Formula & System & Functional & Remark & Result \\
\hline
gaseous MnCp(CO)2(PF3) & name: dicarbonyl(cyclopentadienyl)(trifluorophosphine)manganese & PBE0-D3(BJ)//ωB97X-D3(BJ) & not checked against measurements; the double hybrid and the other functionals disagree & vertical ionization energy 8.00 eV; adiabatic ionization energy 7.59 eV; adiabatic electron affinity 0.46 eV; anion vertical detachment energy 1.03 eV \\
the reaction (CH3)2NNH2* → CH3N(CH2)NH2* + H* on Ir(111) precovered with 1.9 hfac per nm² & 1.61 nm² cell, hfac: hexafluoroacetylacetonate & rev-vdW-DF2 & this method missed its lab check on clean surfaces' barriers; any barrier to entering the layer is left out & energy of the transition state relative to the gas-phase reactant -1.38 eV \\
clean α-Al$_2$O$_3$(0001) slab & surface Al atom (bonded to 3 O, and to F of the adsorbate; 0.5 Å above the adsorbate-free surface's top heavy atom) beside the adsorbed product of the step WF5* → WF4* + F* (earlier: WF6 dissociates at its bond to F), adsorbed at an areal density of 0.73/nm² & r2SCAN on r2SCAN+rVV10 geometries & the product may have lower forms & Bader charge of Al (ground state) 2.50 e; Bader charge of Al (with the core hole, counting its charge) 3.02 e \\
the aqueous oxidation of the Ge-Si bond of Ge(OH)F2-SiH3 (a cluster model of SiGe) by H2O2 & 3 further explicit waters, etchant at 1 mol/L, multistep oxidation & ωB97M-V/SMD//B3LYP-D4 & this method missed its lab check; probably too high, as this functional overestimates saddles with a long O-O bond; ωB97M-V's barriers for Ge and SiGe are far above those from measured etch rates & Gibbs energy barrier at 25 °C (largest rise from the reactants or any minimum reached first) 96.6 kJ/mol; log10 of the Eyring rate per bond in s⁻¹ (25 °C, 1 mol/L of etchant) -4.1; log10 of the second-order Eyring rate constant per bond in L mol⁻¹ s⁻¹ (25 °C, dilute limit) 5.1 \\
CH$_3$CH(CH$_2$)OH(ads) → CH$_3$C(CH$_2$)OH(ads) + H(ads) on the Pt(111) surface & - & harmonic transition-state theory on RPBE//rev-vdW-DF2 & - & log10 of the forward rate constant in s⁻¹ (200 °C) 11.3; log10 of the forward rate constant in s⁻¹ (300 °C) 11.7; log10 of the forward rate constant in s⁻¹ (400 °C) 12.0; log10 of the backward rate constant in s⁻¹ (300 °C, per site at unit coverages) 8.7 \\
amorphous In-Ga oxide (In:Ga = 3:1) & O atom (neighbours Ga at 1.97 Å (which has 5 O), In at 2.24 Å (4 O), In at 2.24 Å (6 O), In at 2.28 Å (5 O); 2.61 Å from the defect) at an O vacancy (charge 0; the missing O was bonded to 3 In and 1 Ga; nearest metals In at 1.7 Å, In at 2.0 Å, Ga at 2.4 Å, In at 2.7 Å and In at 3.6 Å), 1 eV broadening, energy scale calibrated to ZnO's measured peak & r2SCAN with a full core hole & not checked against measurements; a learned potential made the glass & peak cross-section of the O K-edge absorption (1st of 2 peaks) 1.28 Mb; peak cross-section of the O K-edge absorption (2nd of 2 peaks) 0.56 Mb \\
Ge-Si bond breaking by HF$_2$⁻(aq) in SiGe modeled as a GeH$_2$(SiH$_3$)-SiH$_3$ cluster & no additional explicit waters, 1 M etchant, direct pathway without adduct formation & ωB97M-V/SMD//B3LYP-D4 & this method missed its lab check; with so few waters the separated reactants lie too high, so the etchant seems too reactive & electronic energy of the reactant complex relative to the separated reactants -12.1 kJ/mol; electronic energy of the transition state relative to the separated reactants (2 Ge-F bonds form, Ge-Si breaks and H transfer) 114.3 kJ/mol; electronic energy of the product complex relative to the separated reactants -20.8 kJ/mol \\
the gas-phase dissociation Co(vtms)(CO)(NO) → Co(CO)(NO) + SiMe3(vinyl) & vtms: vinyltrimethylsilane & PBE0-D3(BJ)//ωB97X-D3(BJ) & not checked against measurements & bond dissociation energy at 0 K 1.59 eV \\
bare (110) surface of NiAl & ordered monolayer of the sulfonic acid C8H18O3S (R-SO3H → RSO3* + ½ H2, R = octyl) & optB88-vdW on rev-vdW-DF2 geometries & not checked against measurements; a small difference, which magnifies errors & reaction energy per added molecule (on going from 3.46 to 4.33 per nm², negative if favourable) -2.9 eV \\
the reaction Rh(CH2CHCH2)(CO)* → Rh(CO)* + CH2CHCH2* on Al/Rh-terminated RhAl(110) precovered with 4.9 AlCl per nm² & 1.01 nm² cell & harmonic transition-state theory on rev-vdW-DF2 & this method missed its lab check on clean surfaces' barriers & log10 of the backward rate constant in s⁻¹ (300 °C, per site at unit coverages) 4.4 \\
amorphous In-Ga-Zn-O (In:Ga:Zn = 2:3:1) & O atom (bonded to 1 In and 2 Ga; 2.81 Å from the defect) at an O vacancy holding two H (charge +2; as one H on metal and a hydroxyl; the missing O was bonded to 2 In and 1 Ga; nearest metals Ga at 1.8 Å, In at 2.1 Å, In at 2.5 Å, Ga at 2.9 Å and Zn at 3.1 Å) & HSE06 on r2SCAN geometries & such values missed their lab check; a learned potential made the glass & quadrupole coupling C_Q of ¹⁷O 5.95 MHz \\
β-Si3N4(10-10) with 4.5 NH2 and 4.5 NH per nm² & band of the antisymmetric C-H stretch of CH3 bonded to N (the 2nd highest in wavenumber of 3 such; 4 modes per cell) at the reacting site after the step N-H* + Hf(NMe2)4 → N-Hf(NMe2)3* + HNMe2, 1.3 nm² cell & r2SCAN+rVV10 & such values missed their lab check in r2SCAN+rVV10; the product may have lower forms & harmonic wavenumber of the band's lowest mode 2943 cm-1; harmonic wavenumber of the band's highest mode 2958 cm-1 \\